Relaxed structures from a DFT study of the reaction Si2Cl6* → 2 SiCl3* on Si-terminated TaSi2(10-12) precovered with 15.7 F per nm²

They can include metastable forms and reference structures, such as a clean host or a free molecule. Learned potentials proposed many of the starting structures, and made any amorphous part.

A slab (F24Si60Ta27), relaxed in rev-vdW-DF2 with the first 45 atoms held:
111
Lattice="14.3049 0 0 -4.6427 10.6756 0 0 0 27.5" pbc="T T F"
Si 10.787 1.638 6
Si 6.519 2.264 6.038
Si -0.298 5.197 6
Si 9.74 5.822 6.038
Si 2.923 8.755 6
Si -1.344 9.381 6.038
Si 13.721 0.529 6.488
Si 2.636 4.087 6.488
Si 5.857 7.646 6.488
Ta 8.317 0.564 6.88
Si 4.068 1.101 6.86
Ta 11.538 4.123 6.88
Si 7.289 4.66 6.86
Ta 0.454 7.681 6.88
Si 10.509 8.218 6.86
Ta 0.257 3.004 7.31
Ta 3.478 6.563 7.31
Ta 6.698 10.121 7.31
Ta 1.67 0.107 7.74
Ta 4.891 3.665 7.74
Ta 8.112 7.224 7.74
Si 9.069 3.049 7.759
Si -2.015 6.607 7.759
Si 1.205 10.166 7.759
Si 12.182 1.921 8.132
Si 1.098 5.48 8.132
Si 4.319 9.038 8.132
Si 6.761 2.045 8.581
Si 2.493 2.671 8.62
Si 9.981 5.604 8.581
Si 5.714 6.229 8.62
Si -1.103 9.162 8.581
Si 8.935 9.788 8.62
Si 9.695 0.936 9.069
Si -1.389 4.494 9.069
Si 1.831 8.053 9.069
Si 0.042 1.508 9.442
Si 3.263 5.067 9.442
Si 6.483 8.625 9.442
Ta 4.291 0.971 9.461
Ta 7.512 4.53 9.461
Ta 10.733 8.088 9.461
Ta 10.536 3.411 9.891
Ta -0.548 6.97 9.891
Ta 2.672 10.528 9.891
Ta 11.934 0.506 10.312
Si 5.071 3.479 10.348
Ta 0.852 4.064 10.305
Ta 4.065 7.641 10.324
Si -2.8 10.574 10.308
Si 8.266 6.987 10.387
Si 8.133 2.335 10.742
Si 11.394 5.843 10.716
Si 0.29 9.464 10.752
Si 2.72 2.448 11.114
Si 5.952 5.985 11.218
Si 1.653 6.646 11.239
Si 12.713 2.948 11.291
Si 9.107 9.602 11.297
Si 4.986 10.217 11.338
Si 5.684 1.406 11.622
Si 8.918 4.846 11.631
Si -2.191 8.569 11.72
Ta 0.377 1.429 11.933
Ta 3.476 4.899 11.933
Si 10.186 1.966 12.025
Si -0.722 5.44 12.116
Ta 6.733 8.444 12.078
Si 2.39 9.093 12.067
Ta 3.41 0.331 12.448
Ta 6.597 3.792 12.528
Ta 9.791 7.312 12.478
Ta 7.835 0.852 12.868
Ta 11.15 4.317 12.855
Si 4.392 7.766 12.932
Ta 0.081 8.078 12.941
Si 1.141 4.06 12.984
Si 3.966 2.767 13.267
Si -3.663 10.077 13.329
Si -2.156 6.762 13.548
F 3.863 6.24 13.603
F 11.352 0.976 14.062
Si -0.373 2.383 14.099
F 9.279 6.357 14.087
Si 6.93 10.036 14.148
F 6.681 5.406 14.17
F 9.938 8.84 14.238
Si 3.922 9.514 14.343
F 5.315 3.11 14.351
F 12.51 3.237 14.399
F 1.178 6.884 14.444
Si 6.774 7.089 14.425
Si 8.291 3.3 14.55
F -2.504 10.352 14.521
Si 4.829 0.127 14.565
F 6.39 0.744 14.626
F 9.885 3.845 14.606
F 11.754 5.591 14.689
F -1.434 7.778 14.684
F 0.641 9.208 14.841
F 8.696 1.714 14.872
F 5.516 9.847 15.231
Si 1.431 5.366 15.324
F 5.408 7.163 15.326
F 8.007 10.049 15.336
F 0.094 2.18 15.617
F 7.759 7.273 15.673
F 3.159 9.154 15.713
F -0.067 5.312 15.946
F 4.329 0.546 16.019
F 7.801 3.773 15.989
